Computed values

Task: estimate the vdW-DF-C09 result for LaBiO₂IBr [Imm2, #44].
Answer: mean electron mass 0.26 m_e